* CePO4 [P6222]: r2SCAN+rVV10 ΔE$_{f}$ -3.2 eV atom⁻¹; vs experiment: CePO4 (monazite, P21/c): formation enthalpy -1978 kJ/mol (298 K)
* Ag$_{2}$InF$_{6}$ [P4$_{2}$/mnm]: r²SCAN maximum atomic magnetic moment μ$_{max}$ 0.33 μB, magnetisation μ$_{0M}$ 0.09 T, magnitude of the spin polarization at the Fermi level 100 %, energy by which FM order is favored over the best competing order 6 meV per magnetic atom
* Sr$_{3}$Ga$_{2}$O$_{6}$ [I4/mmm]: Boltzmann equation in r2SCAN coherence fraction κ$_{C}$/(κ$_{P}$ + κ$_{C}$) at 300 K from r2SCAN BTE calculations 9.67 %, highest-to-lowest directional ratio of lattice thermal conductivity κ$_{l}$ at 300 K obtained by solving the BTE with r2SCAN force constants 1.38, r2SCAN BTE phonon thermal conductivity κ$_{ph}$ in the direction of poorest heat conduction at 300 K 4.52 W/m-K, average phonon broadening relative to mode frequency at 300 K from the BTE with the r2SCAN functional 2.96 %, directionally averaged lattice thermal conductivity κ$_{L}$ at 300 K from the r2SCAN phonon BTE 5.66 W/m-K, average lattice thermal conductivity at 300 K for a grain size of 20 nm (r2SCAN) 3.21 W/m-K
* orthorhombic ZnGeN$_{2}$ [Pna2$_{1}$]: r²SCAN crystal density 6.07 g/cm3, decomposition energy ΔE$_{d}$ (compound minus competing phases) -229 meV per atom, cohesive energy per atom 4.07 eV atom⁻¹